magnesium silicon arsenide (MgSiAs$_2$) in I$\bar{4}$2d, keeping the MgSiP$_2$ lattice
functional: GGA-PBEsol
frequency of the lowest Γ-point optical mode (negative values denote imaginary frequencies): 34.13 1/cm